DFT results

Crystal & Symmetry & System & Functional & Poisson's ratio (Voigt–Reuss–Hill average) & Longitudinal sound velocity v$_{l}$ (polycrystalline) [km/s] & Polycrystalline transverse sound velocity [km/s] & Debye temperature Θ$_{D}$ from the average sound velocity [K] & experimental value \\
\hline
nickel germanate (Ni$_{2}$GeO$_{4}$) & Fd$\bar{3}$m & - & DFT (r2SCAN) & 0.315 & 7.366 & 3.829 & 593.6 & longitudinal speed of sound 7.14 km/s (spinel, polycrystal), transverse speed of sound 3.93 km/s (spinel, polycrystal) \\
Rb$_{2}$MgCaF$_{6}$ & Fm$\bar{3}$m & - & DFT (PBEsol) & 0.260 & 5.343 & 3.041 & 406.4 & - \\
LuCuO$_{3}$ & Pm$\bar{3}$m & cell parameters taken from LaCuO$_{3}$ & DFT (PBEsol) & 0.301 & 5.148 & 2.748 & 409.0 & - \\
Mn$_{3}$ZnGe$_{2}$ & P6/mmm & - & DFT (PBEsol) & 0.205 & 5.146 & 3.133 & 424.1 & - \\